First-principles data

HSE06 gives a W-for-Ge substitution in triclinic Ge4SeS3 (P-1) (ordered compound, not a random alloy, Wyckoff site 2i, 3 × S at d_avg = 2.44 Å) a distance from the W atom to its nearest neighbour, S (charge +1) of 2.42 Å, a displacement of the W atom from the lattice site (charge +1) of 0.81 Å, a distance from the W atom to its nearest neighbour, S (charge 0) of 2.43 Å, a displacement of the W atom from the lattice site (charge 0) of 0.86 Å, a distance from the W atom to its nearest neighbour, S (charge -1) of 2.42 Å and a displacement of the W atom from the lattice site (charge -1) of 0.90 Å.